Simulation summary

When a C atom (bonded to H and 2 C, and to 3 Mo of the surface) of intact adsorbed Pt(MeCp)Me3 on Mo(110) (clean surface) (at a coverage of 0.89/nm²) is calculated with r2SCAN on r2SCAN+rVV10 geometries (remark: partly dissociated, with a bond stretched by over 18%), the Q_Bader of C (ground state) is -0.42 e, the Bader charge on C in the core-hole state, including the charge of the hole is -1.25 e and the increase in the adsorbate's Bader electron population with the core hole (an overestimate of the charge transfer) is 0.77. We ran r²SCAN on C on Al's site next to Zn on Al's site in α-Al2O3 (R-3c) (charge 0, atom: C with 3 O at 1.28 to 1.32 Å, part of the defect) and found that its QTAIM atomic charge of C in the ground state is 2.35 e. We ran r2SCAN on r2SCAN+rVV10 geometries on a C atom (bonded to 2 O and C) of intact adsorbed tBuCOOH on dried non-crystalline SiO₂ with strained, surface-exposed Si and free OH at an areal density of 1.4 nm⁻² (at a coverage of 0.69/nm²) (remark: one small patch, and a learned potential made the glass; the surface is metastable, as it has a lower form; at best metastable, as a reacted form is lower) and found that its Q_Bader of C (ground state) is 1.52 e. When a C atom (in C6H5CoO; bonded to H, 2 C and Co; one of 5 alike) of reacted CoCp(CO)2 (split into C6H5CoO (on Ru) and CO (on Ru)) on Ru(0001) (clean surface) (at a coverage of 0.99/nm²) is calculated with r2SCAN on r2SCAN+rVV10 geometries (remark: other products may be lower), the Q_Bader of C (ground state) is -0.15 e, the Bader charge on C in the core-hole state, including the charge of the hole is -1.25 e, the increase in the adsorbate's Bader electron population with the core hole (an overestimate of the charge transfer) is 0.78 and the peak-to-peak variation of the initial-state carbon 1s shift among like atoms is 0.12 eV.